Simulation summary

[r2SCAN on HSE06 geometries] tetragonal rutile tin(IV) oxide, S substitutional on O, charge +1, spin 1/2, about C2v symmetry, nucleus: Sn with 5 O at 1.96 to 2.10 Å and 1 S at 2.40 Å, 2.4 Å from the atom with the most spin, mean of 2 alike (remark: this charge is never the stable one; the isotropic part lacks core polarization): ¹¹⁹Sn isotropic hyperfine parameter = 126 MHz, anisotropic part (A∥ − a)/2 of the ¹¹⁹Sn hyperfine interaction = 5.54 MHz